Calculated properties

r²SCAN run on a-InGaZnO4, O atom (bonded to 1 In, 2 Ga and 1 Zn; to 1 In, 1 Ga and 1 Zn without the defect; 2.81 Å from the defect) at interstitial H (charge -1; as a hydroxyl; nearest metals Zn at 2.3 Å, Ga at 2.3 Å, Ga at 2.5 Å, Ga at 2.6 Å and Zn at 2.9 Å) (remark: such values missed their lab check; a learned potential made the glass; it may ionize in a larger cell; metals trap two of the electrons, and in HSE06 such forms are almost never as stable as charge +1) finished: C_Q(¹⁷O) = -2.06 MHz, η (EFG) = 0.49